{"compound": "Ag2Sn2Bi", "space_group": "P4/mbm, tetragonal", "method": "DFT (r2SCAN)", "mean Bader charge (Ag) [e]": -0.23, "mean Bader charge (Sn) [e]": 0.22, "mean Bader charge (Bi) [e]": 0.02}
{"compound": "KCrAs2OSe6", "space_group": "C2, monoclinic", "method": "r2SCAN+rVV10", "mean Bader charge (K) [e]": 0.86, "mean Bader charge (Cr) [e]": 1.27, "mean Bader charge (As) [e]": 1.05, "mean Bader charge (O) [e]": -1.17, "mean Bader charge (Se) [e]": -0.51}